crystal  symmetry  system  functional  remark  ΔH relative to Pnma [meV/atom]
trigonal Mg2SiO4  P-3m1, #164  P = 7.5 GPa  SCAN  doubtful: it includes the strain energy of another functional's geometry  69.46